formula, symmetry, system, functional, remark, result
bixbyite In2O3, Ia-3, interstitial As, r2SCAN with HSE06 band edges + a hydrogenic model with r2SCAN's band mass, a lower state may be missing; an unsure finite-size correction; the host's gap may be too narrow, (+2/+3) triple donor level above the valence band 2.38 eV; (+2/+3) triple donor level below the conduction band 0.23 eV
a-Si3N4 surface bearing 4.3 NH2 groups and 4.3 NH groups per nm², -, "reaction N-H* + Mo(PhEt)2 → N-Mo(PhEt)(PhEt·H)* (Mo(PhEt)2 = bis(ethylbenzene)molybdenum), 1.16 nm² surface unit cell", rev-vdW-DF2//r2SCAN+rVV10, r2SCAN+rVV10 missed its lab check on barriers; a lower path may exist; a structure isn't fully relaxed; its edge-sharing tetrahedra may be unusually reactive; one patch of a glass that a learned potential made; the slab has a lower form, transition-state energy relative to the separated reactants 0.99 eV
"hydroxylated MgO(111), with 13.1 bridging OH per nm²", -, "band of the bend of OH bonded to three Mg and Mo (the lower in wavenumber of 2 such; one mode per cell) at the reacting site after the step O-H* + MoO2Cl2 → O-MoO2Cl* + HCl, 0.9 nm² supercell", rev-vdW-DF2, not checked against measurements; the product may have lower forms, IIR per cell (E ⊥ surface) 0.0 km/mol
"SiH3N(CH3)2* ⟶ SiH2N(CH3)2* + H* at the Si-terminated (011) facet of RhSi (MnP structure type, lattice constants b < a < c)", -, -, rev-vdW-DF2, this method missed its lab check; it probably has a faster way to split, "energy barrier for the surface reaction from the adsorbed initial state 0.05 eV; apparent activation barrier, referenced to the gas-phase reactant -1.71 eV"
Hf-O bond breaking by OH⁻(aq) in HfO2 modeled as a Hf(OH)3-OHf(OH)3 cluster, -, "1 M etchant, +3 explicit H2O, hydrolytic cleavage", ωB97M-V/C-PCM//B3LYP-D4, "this method missed its lab check; includes the metal's uptake of water; the metal may hold too few waters; forms with a further bridge, which can be much lower, were left out", "Gibbs energy change ΔG for forming the prereaction complex from the separated reactants at 25 °C -208.7 kJ/mol; ΔGTS relative to the free reactants for Hf–O bond scission at 25 °C -148.6 kJ/mol; relative free energy of the product complex (PC) at 25 °C, with the sum of the isolated reactants set to zero -148.0 kJ/mol"
low-density a-InGaZnO4 (ρ = 5.53 g/cm³), -, "In atom (bonded to 6 O at 2.08 to 2.36 Å), defect-free, melt-quenched sample 8", LAK on r2SCAN geometries, "such values missed their lab check, which had only other elements; a learned potential made the glass", ¹¹⁵In NMR quadrupolar coupling parameter C_Q -152 MHz
F on O's site in amorphous In-Ga-Zn oxide (In:Ga:Zn = 5:1:3), -, "at an O site originally bonded to Zn at 2.06 Å, In at 2.09 Å, In at 2.12 Å, In at 2.46 Å, Fermi level at the conduction band minimum, against ½F2 and ½O2", HSE06 (relaxed in HSE06), a learned potential made the glass; not checked against measurements; one site in one model, formation energy of the defect in the +1 charge state -1.40 eV; formation energy of the defect in the -1 charge state 0.29 eV
a-In-Ga-O (cation ratio In:Ga = 1:5), -, "Ga atom (bonded to 5 O at 1.85 to 2.19 Å), defect-free, melt-quenched sample 1", r2SCAN with semicore states, such values missed their lab check; a learned potential made the glass, ⁷¹Ga QCC (C_Q) 12.6 MHz